[BEEF-vdW] CoTe₅ (P2/m), under an applied pressure of 2 GPa (remark: without LO-TO splitting): highest phonon wavenumber at q = 0 (without LO–TO splitting) = 212 cm^-1
[HSE06] TiCu₂Ga (P4/mmm) (remark: doubtful: it relaxed to a cell whose proportions differ from the given one's by over 8%; without LO-TO splitting): highest phonon wavenumber at q = 0 (without LO–TO splitting) = 289 cm^-1